Computed values

- AgNaClBr (space group R3m, No. 160): DFT (LDA) calculated bandgap 2.20 eV
- GaInSe2 (space group Cm, No. 8), free-standing 2D crystal, number of layers: 1: HSE06@PBE calculated bandgap 2.37 eV
- triarsenic acid (H5As3O10) (space group P-1, No. 2): DFT (LDA) calculated bandgap 3.70 eV
- Si2Ge4As3P3, free-standing 2D crystal: DFT-PBE calculated bandgap 1.44 eV